Simulation summary

Task: estimate the ωB97M-V/C-PCM//B3LYP-D4 result for the cleavage of the Hf–O bond by H2O2 (O–O bond retained) in water for the Hf(OH)F2-OHf(OH)3 cluster model of HfO2 (3 additional explicit water molecules, 1 M etchant, pathway in which the metal first binds the incoming group) (remark: this method missed its lab check; in ωB97M-V/SMD it lies below a neighboring minimum, so is no barrier from that side; includes the metal's uptake of water; the metal may hold too few waters; forms with a further bridge, which can be much lower, were left out).
Answer: ΔG‡(TS2, H transfer) measured from the separated reactants at 25 °C -159.8 kJ/mol

Task: estimate the ωB97M-V/C-PCM//B3LYP-D4 result for Si-Si cleavage by HF2⁻(aq) in silicon modeled as the SiH3-SiH3 cluster (4 additional explicit water molecules, 1 M etchant, associative mechanism) (remark: this method missed its lab check; no saddle was found, so a constrained structure stands in for it).
Answer: Gibbs free energy ΔG at 25 °C of the second transition state, in which the Si–Si bond breaks, referenced to infinitely separated reactants 89.5 kJ/mol

Task: estimate the PBE0-D3(BJ)/SMD//B3LYP-D4 result for N(CH3)4⁺-assisted Si–Ge cleavage by aqueous OH⁻ in the Si(GeH3)3-GeH3 model of SiGe (microsolvated by 3 additional H2O, c(preassociated etchant) = 1 mol/L, associative path) (remark: this method missed its lab check; no saddle was found, so a constrained structure stands in for it).
Answer: ΔG of TS2 vs. separated reactants (Si–Ge cleavage, 25 °C) 57.1 kJ/mol

Q: What does DLPNO-CCSD(T)/CBS//B3LYP-D4 plus ωB97M-V/SMD solvation give for the aqueous cleavage of the Si-H bond of Si(SiH3)2(OH)-H (a cluster model of silicon) by water (helped by NH3) (3 further explicit waters, etchant at 1 mol/L, associative path) (remark: this method missed its lab check; no saddle was found, so a constrained structure stands in for it)?
A: The ΔG of TS2 vs. separated reactants (Si–H cleavage, 25 °C) is 88.6 kJ/mol.